Simulation summary

Formula & Symmetry & Case & Theory & Remark & Result \\
\hline
Ag2PO3F & C2/c & (100) surface, ending in O (out of OF) over P, O, F (out of OF) and Ag & r2SCAN & - & surface energy 0.53 J/m^2 \\
Sr$_6$Bi$_2$AsP(001) slab & P2$_1$/c & terminated by a half layer of Sr$_2$Bi$_2$ over 2 Sr, from the bulk band edges & HSE06 & - & CBM depth below vacuum 2.79 eV \\
CeRhAs(101) slab & Pnma & terminated by As over Rh & r2SCAN & - & m$_{loc}$ of the uppermost Ce sites 0.86 Bohr magnetons \\
platinum monosulfide & P4$_2$/m & point defect Pt$_{i}$ & r²SCAN with HSE06 band edges & further charges may be stable & zero-phonon energy for electron capture at a centre of charge +2 0.79 eV; reorganisation energy λ for electron capture by a centre of charge +2 0.11 eV; mean phonon energy E$_{ph}$ for capture of an electron by the +2 charge state 21 meV; lower limit of the Huang-Rhys parameter for electron capture at q = +2 5.0; classical energy barrier to non-radiative electron capture by the defect in charge state +2 1.08 eV; peak emission energy E$_{em}$ for electron capture at charge +2 (if radiative) 0.68 eV \\